DFT results

TaBr adsorbed on the Al-terminated Al<sub>3</sub>Ta(110) surface pre-covered by 2.9 I nm⁻², simulation cell of 1.4 nm² in the surface plane / rev-vdW-DF2 (remark: an adsorbed state may be short-lived) / shortest tantalum-tantalum bond from adsorbate to surface 2.66 Å / minimum bond length from adsorbed-species tantalum to surface aluminum 2.70 Å / minimum bond length from adsorbed-species bromine to surface aluminum 2.55 Å / r(Ta–Br) within the adsorbate 2.76 Å